{"compound": "bare W(110) vs. amorphous Si3N4 (4.3 nm⁻² NH2, 4.3 nm⁻² NH)", "system": "initial uptake of MoCl5 after the inhibitor dichlorodimethylsilane (100 Pa; a full layer wherever it stays), precursor at 10 Pa", "method": "transition-state theory on rev-vdW-DF2//r2SCAN+rVV10 (no better than guessing on published processes)", "remark": "this method missed its lab check on sticking probabilities; first steps on ideal surfaces, not a film's selectivity; one patch of a glass that a learned potential made; the slab has a lower form; this approach missed its lab check on selectivity; uptake on Si3N4 is rough; uptake on W(110) may be too high", "log10 of the ratio of the uptake rate on W(110) to that on Si3N4 at 250 °C": 11.1, "log10 of the ratio of the uptake rate on W(110) to that on Si3N4 at 400 °C": 9.9, "log10 of the ratio of the uptake rate on W(110) to that on Si3N4 at 550 °C": 9.2}